First-principles data

- C6H12N3OP in R3m, at 2 GPa: r2SCAN+D3(BJ) hole mass (harmonic mean over directions) 1.878 m_e
- MgB4 in Pnma: r2SCAN hole mass (harmonic mean over directions) 0.240 m_e
- monoclinic CdLiKS₂ in C2/m: LDA hole mass (harmonic mean over directions) 0.739 m_e
- monoclinic C₂N₄O₄S₃ in C2/c, at 4.5 GPa: r2SCAN+D3(BJ) hole mass (harmonic mean over directions) 1.904 m_e
- monoclinic CaSrBa₂Li₄P₄ in C2/m: r2SCAN hole mass (harmonic mean over directions) 0.291 m_e
- C8H6N2O2S4 in P-1, at 1.5 GPa: r2SCAN+D3(BJ) hole mass (harmonic mean over directions) 0.621 m_e
- zincblende AlN, at 3 GPa: r2SCAN (remark: doubtful) hole mass (harmonic mean over directions) 0.693 m_e
- tetragonal SrO₂ in I4/mmm, at 6 GPa: PBEsol (remark: doubtful) hole mass (harmonic mean over directions) 2.233 m_e